DFT-r2SCAN predicts that La$_6$Ag$_5$Zn (Immm) has a 450 nm reflectance of 47 %, a 550 nm reflectance of 54 %, a 633 nm reflectance of 53 % and a 650 nm reflectance of 54 %.
r2SCAN+U gives BaPrMn$_2$O$_5$ (P4/mmm) a 450 nm reflectance of 15 %, a 550 nm reflectance of 11 %, a 633 nm reflectance of 9 % and a 650 nm reflectance of 8 %.
DFT-r2SCAN predicts that La$_4$Au$_2$O (Cmce) has a 450 nm reflectance of 47 %, a 550 nm reflectance of 56 %, a 633 nm reflectance of 58 % and a 650 nm reflectance of 58 %.
r2SCAN+U predicts that CuSbTeO$_6$ (P-31c) has a 450 nm reflectance of 11 %, a 550 nm reflectance of 14 %, a 633 nm reflectance of 15 % and a 650 nm reflectance of 15 %.